a Si vacancy near the interface of SiO2 on Si0.75Ge0.25(001) strained to Si, 0.6 Å into the Si0.75Ge0.25 from interface 2, at a site bonded to 2 O + 2 Si | r²SCAN (remark: one site in one model; one charge is only metastable; includes a wider rearrangement of the stack; not converged with the cell's size; the same calculation in HSE06 missed its lab check) | ε(+1/0) − E_VBM, Si0.75Ge0.25: -0.26 eV | ε(0/-1) − E_VBM, Si0.75Ge0.25: 1.29 eV | ε(0/-2) − E_VBM, Si0.75Ge0.25: 0.88 eV